{"compound": "triclinic ordered Al0.3In0.1Ga0.6P", "space_group": "P1, No. 1", "method": "MACE-MPA-0+D3(BJ) (machine-learned potential)", "atomic volume [Å³ per atom]": 20.8}
{"compound": "orthorhombic NbTl2F4", "space_group": "Fmmm, No. 69", "method": "PET-OMat-S (machine-learned potential)", "atomic volume [Å³ per atom]": 23.9}
{"compound": "rhombohedral ordered Ba0.375Ca0.125Sr0.5Cd", "space_group": "R3m, No. 160", "method": "r2SCAN", "atomic volume [Å³ per atom]": 40.6}
{"compound": "hexagonal Pd3Cu", "space_group": "P63/mmc, No. 194", "method": "MEAM (force field)", "atomic volume [Å³ per atom]": 13.8}